Simulation summary

According to HSE06, tin(II) chloride fluoride in Pnma has a theoretical direct gap Eg^dir of 4.18 eV.
According to HSE06, ordered SiI0.5Cl0.5 in P3m1 has a theoretical direct gap Eg^dir of 1.49 eV.